spin-polarized r2SCAN+rVV10 on geometries relaxed without spin run on shorted FeCAP made of (001)-oriented Pca21 Hf0.5Zr0.5O2 and (100)-oriented, oxygen-terminated IrO2 electrodes, 8 cation planes thick, ordered alloy, rutile IrO2 strained to fit the film, abrupt single-domain model, polarization counted from cubic fluorite, with 1/2 O added and 1/2 H added for each outermost cation at its top interface (remark: not checked against measurements) finished: energy difference between polarization states (up minus down) = -0.86 J/m2
PBEsol with a finer k-mesh on r2SCAN+rVV10 geometries run on short-circuited Mo(110)/Hf0.5Zr0.5O2(001)/Mo(110) capacitor with a polar Pca2_1 film, 8 cation planes thick, ordered alloy, bcc Mo strained to fit the film, abrupt single-domain model, polarization counted from cubic fluorite, with Mg in place of all the outermost cations and 1 O removed for each outermost cation at its top interface (remark: not checked against measurements) finished: energy difference between polarization states (up minus down) = -0.24 J/m2
PBEsol with a finer k-mesh on r2SCAN+rVV10 geometries run on short-circuited Ru(0001)/wurtzite Al0.67Sc0.33N(0001)/Ru(0001) capacitor, 8 cation planes thick, ordered alloy with zigzag chains of the rarer cation, hcp Ru strained to fit the film, abrupt single-domain model, with 2/3 N added for each outermost cation at its top interface (remark: not checked against measurements) finished: energy difference between polarization states (up minus down) = -1.89 J/m2
r2SCAN+rVV10 run on short-circuited TiN(111)/Al0.67Sc0.33N(0001)/TiN(111) capacitor with a wurtzite film and Ti-terminated electrodes, 8 cation planes thick, ordered alloy with zigzag chains of the rarer cation, rock-salt TiN strained to fit the film, single domain, with Si in place of all the outermost cations at its top interface (remark: not checked against measurements; the electrode is strained by up to 5.6%; an interface reacted) finished: energy difference between polarization states (up minus down) = -1.13 J/m2
PBEsol with a finer k-mesh on r2SCAN+rVV10 geometries run on shorted capacitor of wurtzite Al0.67Sc0.33N (0001) on Mo(110) and under Ru(0001), 8 cation planes thick, ordered alloy with zigzag chains of the rarer cation, bcc Mo and hcp Ru strained to fit the film, abrupt single-domain model (remark: not checked against measurements; an energy is sensitive to the k-mesh) finished: energy difference between polarization states (up minus down) = -0.54 J/m2
r2SCAN+rVV10 run on shorted FeCAP made of (001)-oriented Pca21 ZrO2 and (111)-oriented, titanium-terminated TiN electrodes, 8 cation planes thick, rock-salt TiN strained to fit the film, abrupt single-domain model, polarization counted from cubic fluorite, with 1/2 O removed and 1/2 F added for each outermost cation at its top interface (remark: not checked against measurements) finished: energy difference between polarization states (up minus down) = -0.26 J/m2, first-order estimate of the voltage applied to the top electrode for equal stability of both polarities = 0.27 V
PBEsol with a finer k-mesh on r2SCAN+rVV10 geometries run on short-circuited Ru(0001)/wurtzite AlN(0001)/Ru(0001) capacitor, 8 cation planes thick, hcp Ru strained to fit the film, abrupt single-domain model, with 1/3 N added for each outermost cation at its top interface (remark: not checked against measurements) finished: energy difference between polarization states (up minus down) = -0.99 J/m2
PBEsol with a finer k-mesh on r2SCAN+rVV10 geometries run on wurtzite-phase Al0.67Sc0.33N(0001) layer between two molybdenum (110) contacts held at the same potential, 8 cation planes thick, ordered alloy with zigzag chains of the rarer cation, bcc Mo strained to fit the film, single domain, with 1/3 F added for each outermost cation at its top interface (remark: not checked against measurements; an interface reacted) finished: energy difference between polarization states (up minus down) = -0.08 J/m2
PBEsol with a finer k-mesh on r2SCAN+rVV10 geometries run on shorted capacitor of polar (Pca21) Hf0.5Zr0.5O2 (001) on Ti-ended TiN(111) and under Ta-ended TaN(111), 8 cation planes thick, ordered alloy, rock-salt TiN and rock-salt TaN strained to fit the film, abrupt single-domain model, polarization counted from cubic fluorite (remark: not checked against measurements; an electrode reconstructed) finished: energy difference between polarization states (up minus down) = -0.41 J/m2
spin-polarized r2SCAN+rVV10 on geometries relaxed without spin run on shorted MFM stack of RuAl(110)/o-Hf0.5Zr0.5O2(001) (Pca21)/RuAl(110), 8 cation planes thick, ordered alloy, CsCl-type RuAl strained to fit the film, abrupt single-domain model, polarization counted from cubic fluorite, with 1/2 O added and 1/2 H added for each outermost cation at its top interface (remark: not checked against measurements) finished: energy difference between polarization states (up minus down) = -0.19 J/m2
LDA on r2SCAN+rVV10 geometries run on wurtzite-phase Al0.67Sc0.33N(0001) layer between two platinum (111) contacts held at the same potential, 8 cation planes thick, ordered alloy with zigzag chains of the rarer cation, fcc Pt strained to fit the film, abrupt single-domain model, with Sc in place of all the outermost cations at its top interface (remark: not checked against measurements) finished: energy difference between polarization states (up minus down) = -0.55 J/m2
r2SCAN+rVV10 run on shorted MIM structure with rhodium-terminated RhAl(001) plates and a (001)-oriented P4mm PbZr0.5Ti0.5O3 insulator, 16 cation planes thick, ending in (Zr,Ti)O2 below and PbO above, ordered alloy, CsCl-type RhAl strained to fit the film, abrupt single-domain model (remark: not checked against measurements; the electrode is strained by up to 5.2%) finished: energy difference between polarization states (up minus down) = -0.39 J/m2, first-order estimate of the voltage applied to the top electrode for equal stability of both polarities = 0.26 V